When CaCu₂O₃ in Pmmn is calculated with GGA-PBEsol, the density of states within about 0.4 eV of the Fermi level is 0.284 states/eV per atom.
When the (010) surface of YPt2In in P21/m (6.5 Å film) is calculated with r²SCAN, the surface energy is 1.4 J/m2.
We ran r²SCAN-L on a neutral P-on-Fe antisite defect (11-fold site) in ZrFe₆P₄ in P6̄m2 (33-atom host supercell) and found that its density of states within about 0.4 eV of the Fermi level is 0.578 states/eV per atom.
We ran DFT-LDA on a neutral Zn vacancy in Y6RhZn in C2/m (32-atom cell) and found that its density of states within about 0.4 eV of the Fermi level is 1.309 states/eV per atom.